{"compound": "Nb₃Rh₇", "space_group": "P-1, #2", "system": "neutral Nb-on-Rh antisite (site 1 of 4), in the niobium-rich limit, using a cell of 30 atoms", "method": "HSE06", "remark": "doubtful: it includes the strain energy of another functional's geometry", "formation energy [eV]": 0.18}
{"compound": "KZrSe₂F", "space_group": "P2₁/m, #11", "system": "I-on-Se substitution (5-fold site), 1/16 substitution", "method": "r2SCAN", "substitution energy E_sub [eV]": 0.41}
{"compound": "ZrReSe4", "space_group": "C2/m", "system": "sheet, 1 layer", "method": "HSE06", "remark": "doubtful: it includes the strain energy of another functional's geometry", "E_f [eV per atom]": -0.82}
{"compound": "ScOCl", "system": "I substituting for Cl in a sheet, 1 in 8", "method": "rSCAN", "calculated max. energy gap near EF [eV]": 3.577, "calculated electronic gap between occupied and empty levels [eV]": 3.577}
{"compound": "Ti3CuAl2", "space_group": "P2/m", "system": "Ni substituting for Cu, 1 in 4", "method": "LDA", "DOS near EF (about ±0.4 eV) [states/eV per atom]": 0.999}
{"compound": "Ba₂Li₂HfS₅", "space_group": "C2/m, #12", "method": "PBEsol", "volume [A^3/atom]": 22.5}
{"compound": "Sr₄SSe₃", "space_group": "Cmmm, #65", "method": "PBEsol", "volume [A^3/atom]": 29.0}
{"compound": "MgCdZn2Se4", "space_group": "Pmm2", "system": "neutral Se interstitial, 32-atom cell, from the pure elements", "method": "LDA", "remark": "doubtful: it includes the strain energy of another functional's geometry", "formation energy [eV]": 1.18}
{"compound": "bismuth diselenide", "space_group": "C2/m, #12", "method": "TASK", "calculated minimum direct energy gap [eV]": 1.476}
{"compound": "RuRh₂Pt", "space_group": "I4/mmm, #139", "system": "Zn-on-Pt substitution, x_Zn = 20%", "method": "r2SCAN+SOC", "DOS near EF (about ±0.4 eV) [states/eV per atom]": 1.033}
{"compound": "LaPt₄Si", "space_group": "Cmmm, #65", "method": "r2SCAN", "DOS near EF (about ±0.4 eV) [states/eV per atom]": 0.385}
{"compound": "Ta₄WMn₅", "space_group": "P4/mmm, #123", "system": "(101) slab, 11.8 Å slab", "method": "r2SCAN", "work function Φ [eV]": 3.98}